First-principles data

cubic GdIn3 (Pm-3m, no. 221) was studied in DFT (PBEsol), where its volume per atom equals 24.1 Å^3/atom.

LiLaTiNbO6 (F-43m) was studied in DFT (PBEsol), where its computed energy band gap equals 0.00 eV.